Computed values

With rev-vdW-DF2, we obtain for the band of the wag of CH2 bonded to C and two Ru (mixed with the twist of CH2 bonded to C and two Ru; the higher in wavenumber of 2 such; one mode per cell) at the reacting site after the step Et* → CH2=CH2* + H* (earlier: Et is adsorbed alone) on bare Ru(0001) (1.0 nm² cell) (remark: not checked against measurements; the product may have lower forms) an out-of-plane IR intensity per cell of 0.0 km/mol.

With B3LYP-D4/C-PCM, we obtain for H3O⁺-assisted hydrolysis of the Nb–N bond of NbO(OH)2-NHNbO(OH)2 (a model cluster for the oxidized niobium nitride surface) in water (3 additional explicit water molecules, 1 M etchant, hydrolysis) (remark: this method missed its lab check; the metal has fewer neighbors than in many solids, so may react far more easily than its film; the metal may hold too few waters; ωB97M-V's barriers on metals are below measured ones; forms with a further bridge, which can be much lower, were left out) a ΔG at 25 °C from the lower to the upper of the two points defining the ωB97M-V barrier of 17.6 kJ/mol.

Calculations on zinc monoselenide in F$\bar{4}$3m, cubic (in tension along [111], other stresses relaxed) with GGA-PBEsol (remark: the same calculation in r2SCAN missed its lab check) yield an ideal tensile strength (first maximum of the true stress) of 10.6 GPa.

With LAK on r2SCAN geometries, we obtain for a Ga atom (bonded to 4 O; 3.28 Å from the defect) at an O vacancy (charge +2; the missing O was bonded to 2 Ga and 1 Zn; nearest metals Ga at 1.9 Å, Zn at 2.6 Å, Ga at 2.6 Å, Ga at 3.3 Å and Zn at 3.4 Å) in a-InGaZnO (In:Ga:Zn = 1:3:2) (remark: such values missed their lab check; a learned potential made the glass) a ⁷¹Ga C_Q of -18.1 MHz.

With PBEsol ΔSCF on r2SCAN+rVV10 geometries, we obtain for a surface O atom (bonded to 3 Ti; accepting an H bond from N; 0.1 Å below the adsorbate-free surface's top heavy atom; one of 3 alike) beside reacted Hf(NEtMe)4 (turned into C12H35HfN4 (with H3 from the slab, on O)) on TiN(111), with a full layer of O in the places of the next N, and H on one O in three (coverage 0.62 per nm²) (remark: its lab check passed, but had no case like this; an idealized termination; other products may be lower; the hole is probably overscreened in this small cell) an O 1s core-level binding energy relative to E$_{F}$ (calibrated against one experimental peak) of 530.53 eV.

Calculations on the reaction OMe* → O* + CH3* (ligand's decomposition on a metal; following MeOH → OMe* + H) on clean Co(0001) (0.84 nm² cell) with rev-vdW-DF2//r2SCAN+rVV10 (remark: not checked against measurements) yield an energy barrier of 1.37 eV and an energy barrier of the reverse step of 1.68 eV.

Calculations on the N$_\text{O}$–N$_\text{O}$ pair in periclase (magnesium monoxide) (charge +3, spin 1/2, about C2v symmetry) with PBEsol on HSE06 geometries yield a total spin population on the Mg atoms of 0.11 electrons, a total spin population on the N atoms of 0.80 electrons and a total spin population on the O atoms of 0.09 electrons.

Calculations on aluminum ad-atom on a free-standing GaTe sheet one layer thick with r2SCAN+rVV10 (remark: depends on the cell's size; the same atoms are lower as another defect; such values missed their lab check) yield a (-/0) charge transition level above the VBM of 2.00 eV, a (-/0) charge transition level below the CBM of -0.15 eV and a defect level ε(0/-1) with respect to the vacuum level of -3.54 eV.